## Si, interstitial Ta (Ta_i), q = +2, 3 unpaired spins, without phonon-carrier scattering
PBEsol (partly with r2SCAN force constants) + T-matrix and Boltzmann transport results
remark: the same calculation in r2SCAN missed its lab check on dopants that give free carriers; leaves out scattering by the defect's spin or reorientation
critical defect density nc for a 10% loss of lattice thermal conductivity (LTC) at room temperature: 1.8e+18 cm⁻³
critical defect density nc for a 50% loss of lattice thermal conductivity (LTC) at room temperature: 3.2e+19 cm⁻³

## AlN, W substituting for Al (W_Al), orientation-averaged, net charge +2 e, 1 unpaired e⁻, free-carrier scattering not included
PBEsol (partly with r2SCAN force constants) + T-matrix and Boltzmann transport results
remark: the same calculation in r2SCAN missed its lab check on dopants that give free carriers; the defect's scattering is probably a little low; leaves out scattering by the defect's spin or reorientation; from a small supercell, whose images affect the defect strongly; the force constants are rough; sensitive to a small gap between the defect's levels
critical defect density nc for a 10% loss of lattice thermal conductivity (LTC) at room temperature: 1.3e+18 cm⁻³
critical defect density nc for a 50% loss of lattice thermal conductivity (LTC) at room temperature: 2.7e+19 cm⁻³

## β-Si3N4 in P63/m, Al substituting for Si (Al_Si), zero charge, 1 unpaired e⁻, directional avg.
HSE06 (partly with r2SCAN force constants) + T-matrix and Boltzmann transport results
remark: the same calculation in r2SCAN missed its lab check; leaves out scattering by the defect's spin or reorientation; this method makes the pure crystal's conductivity far too high; a defect's relative effect may be much too large
critical defect density nc for a 10% loss of lattice thermal conductivity (LTC) at room temperature: 1.1e+19 cm⁻³
critical defect density nc for a 50% loss of lattice thermal conductivity (LTC) at room temperature: 1.7e+20 cm⁻³

## GaAs, Nb substituting for Ga (Nb_Ga), net charge: +1, unpaired electrons: 1, free-carrier scattering omitted
r2SCAN + T-matrix and Boltzmann transport results
remark: this method missed its lab check on dopants that give free carriers; the defect's scattering is probably a little low; leaves out scattering by the defect's spin or reorientation; sensitive to a small gap between the defect's levels
critical defect density nc for a 10% loss of lattice thermal conductivity (LTC) at room temperature: 8.5e+18 cm⁻³
critical defect density nc for a 50% loss of lattice thermal conductivity (LTC) at room temperature: 1.4e+20 cm⁻³

## C in Fd-3m, substitutional Cr (Cr_C), net charge: -1, unpaired electrons: 1, free-carrier scattering omitted
r2SCAN + T-matrix and Boltzmann transport results
remark: this method missed its lab check on dopants that give free carriers; leaves out scattering by the defect's spin or reorientation; rough, as its electronic state depends on the k-points
critical defect density nc for a 10% loss of lattice thermal conductivity (LTC) at room temperature: 1.4e+18 cm⁻³
critical defect density nc for a 50% loss of lattice thermal conductivity (LTC) at room temperature: 2.1e+19 cm⁻³

## bixbyite In2O3 in Ia-3, Y substituting for In (Y_In), indium site of C2 point symmetry, charge q = +2, scattering from mobile carriers omitted
HSE06 (partly with r2SCAN force constants) + T-matrix and Boltzmann transport results
remark: the same calculation in r2SCAN missed its lab check on dopants that give free carriers; the defect's scattering is probably a little low
critical defect density nc for a 10% loss of lattice thermal conductivity (LTC) at room temperature: 7.2e+19 cm⁻³

## monoclinic Ga2O3, Be substituting for Ga (Be_Ga), tetrahedrally coordinated Ga site, q = +1, without scattering by free carriers, orientation-averaged
HSE06 (partly with r2SCAN force constants) + T-matrix and Boltzmann transport results
remark: the same calculation in r2SCAN missed its lab check on dopants that give free carriers; the defect's scattering is probably a little low
critical defect density nc for a 10% loss of lattice thermal conductivity (LTC) at room temperature: 3.6e+19 cm⁻³
critical defect density nc for a 50% loss of lattice thermal conductivity (LTC) at room temperature: 5.8e+20 cm⁻³

## ZnInGaO4 in R3m, vanadium substituting for In, ordered model, q = +1, 1 unpaired electron(s), no phonon–free-carrier scattering, direction-averaged
PBEsol (partly with r2SCAN force constants) + T-matrix and Boltzmann transport results
remark: the same calculation in r2SCAN missed its lab check on dopants that give free carriers; the defect's scattering is probably a little low; leaves out scattering by the defect's spin or reorientation; the change in the bonds probably reaches beyond the atoms calculated; the real, disordered material conducts heat much less well; sensitive to a small gap between the defect's levels
critical defect density nc for a 10% loss of lattice thermal conductivity (LTC) at room temperature: 4.8e+19 cm⁻³